## Rb<sub>2</sub>AlInBi<sub>2</sub>H<sub>2</sub> [Pm, monoclinic]
DFT-HSE06 results
ΔH<sub>mix</sub> relative to RbInBiH (P3m1) and RbAlBiH (P3m1): 1.601 meV per atom